Computed values

- CaLa3Zn2 (space group Pmc21): r²SCAN bare plasma frequency ω_pl 2.14 eV, Fermi-surface rms average of v_F 2.69 ×10⁵ m/s, ρλ 30.6 ×10⁻¹⁶ Ω m², lowest Drude plasma frequency 1.88 eV, maximum plasma energy ħω_p 2.53 eV, ρλ product along the best axis 22.8 ×10⁻¹⁶ Ω m²